Calculated properties

## unsupported 6-cation-layer ZrO2 (110) slab cleaved from the tetragonal P42/nmc phase, Miller indices refer to a 3.6 × 3.6 × 5.2 Å cell, 1 O per 26 Å² cell on each surface replaced by 2 F each
HSE06 on r2SCAN+rVV10 geometries results
remark: not checked against measurements; it may have no barrier to the lower form; only metastable; the k-mesh can miss a band edge
electron affinity from the bulk band edge for the surface with the higher vacuum level: 3.62 eV
bulk-referenced electron affinity (lower-vacuum-level side): 3.57 eV

## unsupported 4-cation-layer HfO2 (110) slab cleaved from the tetragonal P42/nmc phase, H2O adsorbed on both surfaces at 2 per 26 Å² each, indexed to lattice parameters 3.6, 3.6 and 5.2 Å
HSE06 on r2SCAN+rVV10 geometries results
remark: not checked against measurements; sensitive to the arrangement of H; the k-mesh can miss a band edge
E_vac − E_CBM(bulk) averaged over both faces: 0.29 eV

## a free-standing (112) film of 3 cation layers cut from tetragonal (P42/nmc) Hf0.5Zr0.5O2, indexed on a 3.6 × 3.6 × 5.2 Å cell, Hf and Zr in alternate planes, bare, held to its symmetry
HSE06 on r2SCAN+rVV10 geometries results
remark: not checked against measurements; keeps its phase only while its symmetry is held; the k-mesh can miss a band edge
E_vac − E_CBM(bulk) averaged over both faces: 1.30 eV

## free-standing fluorite (Fm-3m) CeO2(111) slab with 6 cation layers, adsorbate-free
r2SCAN+rVV10 results
remark: not checked against measurements; the k-mesh can miss a band edge
E_vac − E_CBM(bulk) averaged over both faces: 4.49 eV

## unsupported (100) thin film of I41/amd anatase TiO2 with a thickness of 12 metal-atom layers, adsorbate-free
one-shot HSE06 on r2SCAN+rVV10 orbitals and geometries results
remark: not checked against measurements; one-shot gaps come out too wide in this compound; the k-mesh can miss a band edge
E_vac − E_CBM at the surface with the higher vacuum level: 3.99 eV
χ (surface with lower E_vac): 3.97 eV
theoretical VBM–CBM gap (counting any surface states): 4.08 eV

## a free-standing (110) film of 10 cation layers cut from rock salt (Fm-3m) MgO, 2×2 cell, with 2 × (O added as a peroxide) on each face per 50 Å² cell
r2SCAN+rVV10 results
remark: not checked against measurements; the k-mesh can miss a band edge
E_vac − E_CBM(bulk) averaged over both faces: 0.27 eV

## unsupported w-ZnO(0001) film (P6_3mc, 4 cation layers), (2×2) surface cell of 36 Å², F⁻ added to the positive face and H⁺ to the negative face, 2 of each
one-shot HSE06 on r2SCAN+rVV10 orbitals and geometries results
remark: not checked against measurements; sensitive to the arrangement of H; the k-mesh can miss a band edge
bulk-based EA of the positively polarized surface: 5.31 eV
bulk-based EA of the negatively polarized surface: 3.44 eV

## C2/m β-Ga2O3 as a free-standing (001) film of 5 cation layers, orientation given in the axes of a 12.2 × 3.0 × 5.8 Å cell, both faces clean
r2SCAN+rVV10 results
remark: not checked against measurements; the k-mesh can miss a band edge
electron affinity from the bulk band edge for the surface with the higher vacuum level: 5.65 eV
bulk-referenced electron affinity (lower-vacuum-level side): 5.50 eV

## unsupported w-AlN(10-10) film (P6_3mc, 6 cation layers), double-sided adsorption, 2 HCl per side per (2×1) cell of 31 Å²
one-shot HSE06 on r2SCAN+rVV10 orbitals and geometries results
remark: not checked against measurements; sensitive to the arrangement of H; the k-mesh can miss a band edge
E_vac − E_CBM(bulk) averaged over both faces: 3.39 eV